First-principles data

Formula, Symmetry, Case, Method, Result
scandium zirconium nitride (Sc4ZrN5), Cmmm, (100)-oriented surface, r2SCAN meta-GGA, surface energy per unit area 1.44 J m⁻²
PdMo13S26, R3, -, HSE06+D3, ρ 5.37 g/cm³; energy relative to the most stable decomposition products 37 meV per atom
K4Li3Tl2Ga3F18, Immm, -, r2SCAN meta-GGA, compression modulus 54 GPa
CuInHfSe3, Cmcm, -, HSE06 hybrid DFT, calculated lowest direct bandgap 1.14 eV; calculated band gap with SOC 1.09 eV